CdNaRbTe2 (I-4m2) | r2SCAN+rVV10 | in-plane (ab) electron effective mass: 0.21 m_e | electron m* (∥ c): 0.17 m_e
Br6Ge2Mn (C2/m) | r2SCAN+U+rVV10 | electron effective mass along b: 0.30 m_e | electron effective mass along a direction 21° from [101]: 0.43 m_e | electron effective mass along a direction 4° from [10−1]: 2.4 m_e
C5H4N2O3S2 (P-1) | r2SCAN+rVV10 | conduction-band effective mass 19° off the ac-plane normal: 1.6 m_e | electron effective mass along a direction 13° from [10−1]: 1.9 m_e | electron effective mass along a direction 26° from [1−11]: 5.1 m_e
Br2ClCs4H (P2/m) | r2SCAN+rVV10 | electron effective mass along b: 0.62 m_e | electron effective mass along a direction 9° from [101]: 0.71 m_e | electron effective mass along a direction 9° from [10−1]: 1.0 m_e
MgNa2O8P2Sr (P21/c) | r2SCAN | effective mass of electrons at an angle of 5° to the normal of the (100) plane: 0.46 m_e | electron effective mass perpendicular to that direction: 0.49 m_e
CdCl8Na3Tl3 (R-3m) | r2SCAN+rVV10 | in-plane (ab) electron effective mass: 0.58 m_e | electron m* (∥ c): 0.73 m_e
As2Ba3Na3P (P-62m) | r2SCAN+rVV10 | in-plane (ab) electron effective mass: 0.58 m_e | electron m* (∥ c): 0.25 m_e
AgF6Ni (R-3) | r2SCAN+U | in-plane (ab) electron effective mass: 2.3 m_e | electron m* (∥ c): 3.2 m_e
AgC6F5 (Cmcm) | r2SCAN+rVV10 | electron m* (∥ c): 0.81 m_e | electron effective mass along b: 2.4 m_e | me* along a: 8.6 m_e
2H-BaCoO3 | r2SCAN+U | electron m* (∥ c): 6.9 m_e
ordered Mg0.5Hg0.5I (R-3m) | r2SCAN+rVV10 | in-plane (ab) electron effective mass: 0.34 m_e | electron m* (∥ c): 0.75 m_e
C34H30N4O2 (P-1) | r2SCAN+rVV10 | electron effective mass along a direction 3° from [10−1]: 4.1 m_e | electron effective mass along a direction 10° from [1−11]: 17 m_e
CuNiO7P2 (P-1) | r2SCAN+U | conduction-band effective mass at 12° from the a axis: 12 m_e | conduction-band effective mass 7° off the ac-plane normal: 22 m_e
Cl2SSn2 (P21/m) | r2SCAN+rVV10 | electron effective mass along b: 0.37 m_e | me* along a: 0.49 m_e | effective electron mass along c*: 10 m_e
C9H8N2 (Pc) | r2SCAN+rVV10 | conduction-band effective mass at 11° from the a axis: 4.0 m_e | electron effective mass along a direction 11° from the reciprocal axis c*: 17 m_e | electron effective mass along b: 22 m_e
C9H10N4O3 (P-1) | r2SCAN+rVV10 | conduction-band effective mass at 4° from the a axis: 2.0 m_e | conduction-band effective mass 7° off the ac-plane normal: 5.5 m_e